Calculated properties

PW6B95-D3(BJ) on a saddle from the learned potential OrbMol-v2 run on gas-phase ligand-exchange reaction PtF6 + In(CH3)3 → Pt(CH3)F5 + In(CH3)2F (remark: not checked against measurements; DFT didn't confirm this saddle; strong spin-orbit coupling is left out) finished: E(TS1) − E(separated reactants), triplet path, step 1 of 2 = -316.0 kJ mol⁻¹
r2SCAN-D4 on a saddle from the learned potential OrbMol-v2 run on gas-phase oxidative insertion of Ru(tmm)(CO)2 into PH3 to form RuH(PH2)(tmm)(CO)2, tmm: trimethylenemethane (remark: not checked against measurements; DFT didn't confirm this saddle) finished: transition-state electronic energy relative to the separated reactants, triplet path = 77.7 kJ mol⁻¹
r2SCAN-D4 on a saddle from the learned potential OrbMol-v2 run on the gas-phase abstraction NbH3Cp2 + O → NbH2Cp2 + OH (remark: not checked against measurements; DFT didn't confirm this saddle) finished: transition-state electronic energy relative to the separated reactants, triplet path = -8.5 kJ mol⁻¹
r2SCAN-D4 on a saddle from the learned potential OrbMol-v2 run on gas-phase ligand-exchange reaction In(C2H5)(CH3)2 + Zn(C2H5)2 → In(C2H5)2(CH3) + Zn(C2H5)(CH3) (remark: not checked against measurements; DFT didn't confirm this saddle) finished: singlet transition-state energy without ZPE relative to the free reactants = -32.5 kJ mol⁻¹
PBE0-D3(BJ) on a saddle from the learned potential OrbMol-v2 run on gas-phase reaction WF6 + Si(NH2)(OSiH3)3 → W(NH2)F5 + SiF(OSiH3)3, second reactant: a molecular model of an amino group on oxide; surface modeled: silicon oxynitride (remark: not checked against measurements; DFT didn't confirm this saddle) finished: relative electronic energy of the singlet TS for step 2 of 2 (separated reactants taken as zero) = 27.1 kJ mol⁻¹
PW6B95-D3(BJ) on a saddle from the learned potential OrbMol-v2 run on gas-phase oxidative addition of N2H4 to CoCl2 to form Co(NH2)2Cl2 (remark: not checked against measurements; DFT didn't confirm this saddle) finished: transition-state electronic energy relative to the separated reactants (quartet path, step 2 of 2) = 87.4 kJ/mol, transition-state electronic energy relative to the separated reactants (sextet path) = 374.7 kJ/mol
ωB97M-V on a saddle from the learned potential OrbMol-v2 run on the gas-phase abstraction Rh(Me-amd)(CO)2 + F → Rh(CH3NC(CH2)NCH3)(CO)2 + HF, Me-amd: N,N'-dimethylacetamidinate (remark: not checked against measurements; DFT didn't confirm this saddle) finished: E_elec(TS) − E_elec(separated reactants) on the doublet surface = -121.5 kJ mol⁻¹
ωB97M-V on a saddle from the learned potential OrbMol-v2 run on gas-phase ligand exchange PtH2(CH3)Cp + AlH3 → PtH3Cp + AlH2(CH3) (remark: not checked against measurements; DFT didn't confirm this saddle) finished: relative electronic energy of the singlet TS for step 2 of 2 (separated reactants taken as zero) = -14.8 kJ mol⁻¹
r2SCAN-D4 on a saddle from the learned potential OrbMol-v2 run on gas-phase ligand-exchange reaction SiCl(CH2CH3)(CH3)2 + Zn(C2H5)2 → SiCl(CH2CH3)2(CH3) + Zn(C2H5)(CH3) (remark: not checked against measurements; DFT didn't confirm this saddle) finished: singlet transition-state energy without ZPE relative to the free reactants = 159.1 kJ mol⁻¹
ωB97M-V on a saddle from the learned potential OrbMol-v2 run on gas-phase abstraction SiH(N(CH3)2)3 + F → Si(N(CH3)2)3 + HF (remark: not checked against measurements; DFT didn't confirm this saddle) finished: E_elec(TS) − E_elec(separated reactants) on the doublet surface = -7.6 kJ mol⁻¹
PW6B95-D3(BJ) on a saddle from the learned potential OrbMol-v2 run on the gas-phase oxidative addition NbHCp2 + Si2H6 → NbH(SiH3)2Cp2 (remark: not checked against measurements; DFT didn't confirm this saddle) finished: transition-state electronic energy relative to the separated reactants, triplet path = 67.1 kJ mol⁻¹
ωB97M-V on a saddle from the learned potential OrbMol-v2 run on gas-phase oxidative addition Ir(C2H4)Cp + N2H4 → Ir(C2H4)(NH2)2Cp (remark: not checked against measurements; DFT didn't confirm this saddle) finished: singlet transition-state energy without ZPE relative to the free reactants = 56.6 kJ mol⁻¹
ωB97M-V on a saddle from the learned potential OrbMol-v2 run on gas-phase abstraction Pt(MeCp)(CH3)3 + Br → Pt(MeCp)(CH2)(CH3)2 + HBr (remark: not checked against measurements; DFT didn't confirm this saddle) finished: E_elec(TS) − E_elec(separated reactants) on the doublet surface = 16.3 kJ mol⁻¹
ωB97M-V on a saddle from the learned potential OrbMol-v2 run on gas-phase ligand-exchange reaction Ti(CH3)Cl3 + Al(C2H5)3 → Ti(C2H5)(CH3)Cl2 + Al(C2H5)2Cl (remark: not checked against measurements; DFT didn't confirm this saddle) finished: relative electronic energy of the singlet TS for step 2 of 2 (separated reactants taken as zero) = -29.4 kJ mol⁻¹
ωB97M-V on a saddle from the learned potential OrbMol-v2 run on gas-phase oxidative addition of N2H4 to Ni(CO)3 to form Ni(NH2)2(CO)3 (remark: not checked against measurements; DFT didn't confirm this saddle) finished: transition-state electronic energy relative to the separated reactants, triplet path = 270.6 kJ mol⁻¹
PW6B95-D3(BJ) on a saddle from the learned potential OrbMol-v2 run on bimolecular gas-phase abstraction step F + SiHCl3 → SiCl3 + HF (remark: not checked against measurements; DFT didn't confirm this saddle) finished: E_elec(TS) − E_elec(separated reactants) on the doublet surface = -4.5 kJ mol⁻¹
PW6B95-D3(BJ) on a saddle from the learned potential OrbMol-v2 run on gas-phase oxidative addition of SiH4 to Ir(CH2CHCH2)(CO)3 to form IrH(CH2CHCH2)(SiH3)(CO)3 (remark: not checked against measurements; DFT didn't confirm this saddle) finished: singlet transition-state energy without ZPE relative to the free reactants = 39.8 kJ mol⁻¹
PBE0-D3(BJ) on a saddle from the learned potential OrbMol-v2 run on gas-phase ligand exchange Pt(CH3)3Cp + Si2H6 → PtH(CH3)2Cp + CH3SiH2SiH3 (remark: not checked against measurements; DFT didn't confirm this saddle) finished: singlet transition-state energy without ZPE relative to the free reactants = 137.2 kJ mol⁻¹
ωB97M-V on a saddle from the learned potential OrbMol-v2 run on gas-phase oxidative addition Rh(EtCp) + GeH4 → RhH(EtCp)(GeH3) (remark: not checked against measurements; DFT didn't confirm this saddle) finished: E(TS2) − E(separated reactants), triplet path, step 2 of 2 = -94.8 kJ mol⁻¹
ωB97M-V on a saddle from the learned potential OrbMol-v2 run on gas-phase ligand-exchange reaction RuHF4 + BH3 → RuH2F3 + BH2F (remark: not checked against measurements; DFT didn't confirm this saddle) finished: transition-state electronic energy relative to the separated reactants (doublet path, step 2 of 2) = -35.0 kJ/mol